{"formula": "P2/c ZnWO4(110) on F-43m InP(110)", "xc": "r²SCAN+rVV10", "work of separation [J/m²]": 0.705, "shortest distance across [Å]": 1.66, "interface dipole [eV]": 0.952}
{"formula": "Cu3Sn(001) (Pmmn) contact on beryllium carbide (111) (Fm-3m), lattice match 2", "xc": "r²SCAN+rVV10 with HSE06 band edges", "remark": "this method failed a lab check: a barrier's change between two metals on one substrate", "electron barrier [eV]": 1.31, "hole barrier [eV]": 0.594}
{"formula": "InGaAs2(100) (P-4m2) [zincblende (110)]/lead zirconate (100) (Pbam) junction, lattice match 3", "xc": "r²SCAN+rVV10 with HSE06 band edges", "valence offset (film less substrate) [eV]": 1.17, "conduction offset (film less substrate) [eV]": -1.81}
{"formula": "Ga4GeO8(20-1) (C2/m)/calcium hexafluoroplatinate (12-32) (R-3), lattice match 2", "xc": "r²SCAN+rVV10", "work of separation [J/m²]": 0.645, "shortest distance across [Å]": 2.06, "interface dipole [eV]": 1.17}
{"formula": "Ga0.3125In0.6875As/Al0.5625Ga0.4375As0.625Sb0.375 grown on In0.25Ga0.75As(001)", "xc": "HSE06 + SOC", "electron barrier from the first layer into the second [eV]": 1.01, "hole barrier from the first layer into the second [eV]": -0.0456, "calculated first layer's gap [eV]": 0.505, "calculated second layer's gap [eV]": 1.47}
{"formula": "2D heterostructure tungsten sulfoselenide/molybdenum disulfide", "xc": "r²SCAN+rVV10 with HSE06 band edges", "remark": "this method failed a lab check: barrier for holes", "hole barrier from the lower sheet into the upper [eV]": -0.328}
{"formula": "palladium(111) (Fm-3m)/copper aluminum ditelluride (110) (I-42d)", "xc": "r²SCAN+rVV10", "shortest distance across [Å]": 2.34, "interface dipole [eV]": 0.762}
{"formula": "Ag/Nb interface", "xc": "DFT-r2SCAN", "interface energy [J/m²]": 0.723, "work of separation [J/m²]": 2.40}
{"formula": "2D heterostructure hafnium disulfide/tellurium dioxide", "xc": "r²SCAN+rVV10 with HSE06 band edges", "remark": "this method failed a lab check: barrier for holes", "hole barrier from the lower sheet into the upper [eV]": 0.277}
{"formula": "barium oxide (100) (Fm-3m)/Rb2CaH4(001) (I4/mmm)", "xc": "r²SCAN+rVV10", "work of separation [J/m²]": 0.267, "shortest distance across [Å]": 2.93, "interface dipole [eV]": 0.150}
{"formula": "2D heterostructure platinum disulfide/W0.75Mo0.25S2", "xc": "r²SCAN+rVV10 with HSE06 band edges", "electron barrier from the lower sheet into the upper [eV]": -0.356}
{"formula": "Im-3m Cs(110) on Fd-3m HfMo2(110)", "xc": "r²SCAN+rVV10", "work of separation [J/m²]": 0.959, "shortest distance across [Å]": 3.67, "contact potential [eV]": -2.02}